We ran DFT-HSE06 on N on O's site next to Si on Al's site in α-Al2O3 (R-3c) (in its lowest form at each charge) (remark: not checked against measurements) and found that its relaxation volume (charge 0) is -0.9 Å³, its slope of the formation energy with tensile biaxial strain in the (001) plane (charge 0) is 22 meV/%, its slope of the formation energy with tensile strain under uniaxial stress along [100] (charge 0, minimum over orientations) is -1 meV/% and its slope of the formation energy with tensile strain under uniaxial stress along [100] (charge 0, maximum over orientations) is 21 meV/%. When the Si_Al-Sc_Al complex in wurtzite AlN (in its lowest form at each charge) is calculated with DD-r²SCAN (remark: not checked against measurements), the relaxation volume (charge +1, Fermi level at the valence band top) is 3.5 Å³, the relaxation volume (charge +1, Fermi level at the conduction band bottom) is 10.5 Å³, the slope of the formation energy with tensile biaxial strain in the (001) plane (charge +1, Fermi level at the valence band top) is -22 meV/%, the slope of the formation energy with tensile strain under uniaxial stress along [100] (charge +1, Fermi level at the valence band top, minimum over orientations) is -25 meV/% and the slope of the formation energy with tensile strain under uniaxial stress along [100] (charge +1, Fermi level at the valence band top, maximum over orientations) is 2 meV/%.